Computed values

According to hybrid DFT (HSE06), neutral Se_S (site 2 of 5) in a sheet of Hf2TiS5Se (27-site supercell) has an ionization potential (IP) of 6.53 eV.

At the DFT (r2SCAN) level, a (100)-oriented orthorhombic Ag7Cu surface (Cmmm, No. 65) (thickness t = 19.4 Å) shows a work function φ of 4.21 eV.

At the MS0 level, Ca substituting for Y in Mg2YPd3 (P4/mmm) (1 in 4) (remark: doubtful: it includes the strain energy of another functional's geometry) shows an energy of substitution of 0.67 eV.

According to AM05, Si_O (site 1 of 2) in 6H-BaFeO3 (P63/mmc, No. 194) (on 1 of 18 sublattice sites) (remark: doubtful: it includes the strain energy of another functional's geometry) has an energy of substitution of 2.81 eV.

At the HISS level, triclinic ordered SnSi2.5Ge2.5C (P1, No. 1) shows an electronic density of states near the Fermi level (within about 0.4 eV) of 0.073 states/eV per atom.

At the hybrid DFT (HSE06) level, triclinic FeGe3 (P-1, No. 2) shows a theoretical electronic gap between occupied and empty levels of 0.195 eV and a theoretical maximum gap around the Fermi energy of 0.202 eV.

According to hybrid DFT (HSE06), a (10-10)-oriented hexagonal IrCu3 surface (P63/mmc, No. 194) (thickness t = 4.5 Å) has an electronic density of states near the Fermi level (within about 0.2 eV) of 0.498 states/eV per atom.

At the DFT (r2SCAN) level, a (010)-oriented monoclinic BaCuCrTe3 surface (P21/m, No. 11) (thickness t = 10.5 Å) shows a work function φ of 4.07 eV.